First-principles data

amorphous InGaZnO<sub>4</sub> cooled from the melt at 270 K/ps, O atom (bonded to 2 In and 1 Ga; to 2 In, 1 Ga and 1 Zn without the defect; 3.06 Å from the defect) at an O vacancy (charge +2; the missing O was bonded to 1 In, 1 Ga and 1 Zn; nearest metals In at 2.6 Å, Zn at 2.7 Å, Zn at 2.8 Å, Ga at 2.9 Å and In at 3.1 Å) by r²SCAN (remark: not checked against measurements; a learned potential made the glass; includes a lasting rearrangement of the glass; without the cell's charged background, about 0.2 eV higher per unit of positive charge; with the core hole its sign may differ) => initial-state ΔBE(O 1s) vs. the O mean in the defect-free film 0.04 eV, initial-state O 1s core-level shift (CLS) from the same atom's binding energy in the pristine structure -0.40 eV
diamond cubic silicon (Fd-3m), complex formed by a vacancy and substitutional Sb, N↑ − N↓ equivalent to 0 μB at q = +1 and 1 μB at q = 0 by HSE (remark: the spin is unsure) => mass-weighted structural difference ΔQ = (Σ m<sub>i</sub> ΔR_i²)^½ between charge states +1 and 0 1.66 amu^½ Å, maximum atomic displacement between charge states +1 and 0 0.21 Å
gaseous Ni(CO)4, name: tetracarbonylnickel by PBE0-D3(BJ)//ωB97X-D3(BJ) (remark: not checked against measurements; the double hybrid and the other functionals disagree) => IE_v 8.58 eV
amorphous Ga<sub>2</sub>O<sub>3</sub> (a-Ga<sub>2</sub>O<sub>3</sub>), O atom (of a hydroxyl; neighbours Ga at 1.96 Å (which has 4 O), Ga at 2.15 Å (6 O), Ga at 2.25 Å (5 O); H at 0.979 Å; 0.98 Å from the defect) at interstitial H (charge +1; as a hydroxyl; nearest metals Ga at 2.5 Å, Ga at 2.7 Å, Ga at 2.8 Å, Ga at 2.8 Å and Ga at 2.8 Å), 1 eV broadening applied, energy calibrant: measured ZnO peak by LAK with a full core hole on r²SCAN geometries (remark: not checked against measurements; a learned potential made the glass) => cross section at the 1st of 3 maxima in the O K-edge NEXAFS spectrum 1.90 Mb, O K-edge XAS peak cross-section (peak 2 of 3) 0.89 Mb, O K-edge XANES peak cross-section (peak 3 of 3) 0.42 Mb
single gas-phase pair of neutral He and S atoms, lowest-lying state found, measured from the free-atom dissociation limit by scalar-relativistic CCSD(T) (remark: not checked against measurements) => potential energy of interaction with the atoms 0.05 Å apart 6613.9 eV, potential energy of interaction with the atoms 0.07 Å apart 4239.0 eV, potential energy of interaction with the atoms 0.1 Å apart 2536.4 eV, potential energy of interaction with the atoms 0.125 Å apart 1787.6 eV, potential energy of interaction with the atoms 0.15 Å apart 1320.9 eV, potential energy of interaction with the atoms 0.2 Å apart 800.3 eV
ring-opening step C6(ring, ad) → C6(chain, ad) on the Al-terminated Al<sub>3</sub>Ta(110) slab, chain-C6: a chain of bare carbon atoms, ring-C6: a ring of bare carbon atoms by RPBE//rev-vdW-DF2 (remark: not checked against measurements) => energy of reaction with all species adsorbed separately -1.21 eV
gaseous MoO2Et, name: ethyldioxomolybdenum by ωB97X-D3(BJ) => Mo–O distance (center to ligand) 1.686 Å, Mo–C distance (center to ligand) 2.097 Å, ∠C–Mo–O 112 °, O–Mo–O valence angle 118 °
cyclo[CCCH2CHCHCCHCH] adsorbed on Al/Ir-terminated IrAl(110) by rev-vdW-DF2 => smallest bond length between C of the adsorbate and Ir of the surface 1.95 Å, smallest bond length between C of the adsorbate and Al of the surface 2.14 Å, longest C–C bond in the adsorbed species 1.54 Å